DFT results

Ag1 Cd1 H6 Ir1 (#216) / r2SCAN / volume 9 Å³/atom
Al1 Ga1 Pd1 Ru1 (#216) / HSE06 (remark: without LO-TO splitting) / highest zone-center phonon 288 cm-1
NaCP (Cc) / PBEsol / calculated band gap 1.4 eV
NaCl-type InAs, -3% uniaxial strain parallel to [110] / optB88-vdW / density of states within about 0.2 eV of the Fermi level 0.607 states/eV per atom / mean Fermi velocity 7.836 10⁵ m/s / uniaxial stress, positive in tension -1.920 GPa
LiLa2NbO6 (P21/c), +1.5% shear strain between [001] and [010] / BEEF-vdW / calculated band gap 3.4 eV
LuNiF6 (R-3), on the lattice of LuRhF6 / TM / magnetic moment 0.1 μB/atom
Au1 K5 O2 S1 (#123) / MVS / calculated band gap 1.8 eV
Cu2 Ge1 Si1 Sr2 (#187) / HSE06 / lowest optical phonon at the zone centre (negative if imaginary) 73.80 cm⁻¹